Simulation summary

## KLaO$_{2}$ in #166
r²SCAN results
density: 4.69 g/cm³
energy above competing phases: -112 meV/atom
cohesive energy: 5.48 eV/atom
observed: density = 4.72 g/cm³ (α-NaFeO2 type, X-ray density)